DFT results

AlB2-type hafnium diboride in #191, Cr atom occupying a Hf lattice site (Cr_{Hf}), 1 out of 8 / SCAN (remark: doubtful: it includes the strain energy of another functional's geometry) / substitution energy 3.19 eV
Ge7Si6C3 in #160, As atom occupying a Ge lattice site (As_{Ge}) (site 1 of 7), doped with 4.76% arsenic / DFT (r2SCAN) / density of states within about 0.4 eV of the Fermi level 0.160 states/eV per atom
SrPtZn in Pnma, (010) surface, 8.9 Å film / hybrid DFT (HSE06) / work function 3.04 eV
ZrNbGa in P4/nmm / hybrid DFT (HSE06) / calculated band gap 0.00 eV
IrNiO4 (iridium nickel oxide) in #13 / HISS / magnetic moment 0.17 μB per atom
Zn2MnPN4 in Fmm2 / DFT-PBEsol / largest spin moment on one atom 3.186 μB
Nb2PtNi in P4/mmm, neutral Pt-on-Nb antisite, 32-atom cell, from the pure elements / MACE-MPA-0 (machine-learned potential) / formation energy -0.18 eV
PdCr2Te4 (palladium chromium telluride) in #141, Pb atom occupying a Cr lattice site (Pb_{Cr}), 1 out of 8 / PET-OMat-S (machine-learned potential) / substitution energy 0.48 eV
Cd4SnS4Se in R3m, (11-20) surface, 3.9 Å film / DFT-PBEsol / calculated band gap 2.12 eV
Ba3Pd2Ge4, (110) film, about 8 Å thick (on the ordered crystal's own axes) / DFT (r2SCAN) / work function 3.09 eV
VPdS2 (vanadium palladium sulfide) in #187 / PBEsol+DMFT / largest lasting moment of a d shell in the paramagnet 0.308 μB / largest instantaneous moment of a d shell 1.814 μB / mass enhancement of the quasiparticles 1.319
Ru-Ir compound Ru5Ir in #189 / r2SCAN+SOC / formation energy -0.04 eV per atom
Mo3VS6Se2 in #156 / LDA (VWN) / density of states within about 0.4 eV of the Fermi level 0.228 states/eV per atom / spin polarisation near the Fermi level -8.29 % / largest spin moment on one atom 0.488 μB
Sc2In3N5 (scandium indium nitride) in #160, (11-20) slab, 5.2-Å-thick slab / DFT (LDA) / electron affinity 4.11 eV
Zr4TiC5 (zirconium titanium carbide) in #12, Hf atom occupying a Zr lattice site (Hf_{Zr}) (site 1 of 2), 1 out of 12 / MS-B86bl / density of states within about 0.4 eV of the Fermi level 0.154 states/eV per atom
Sr2LaTaO6 in P21/c, Ca substituting for La, 1 in 4 / DFT (r2SCAN) / substitution energy 3.22 eV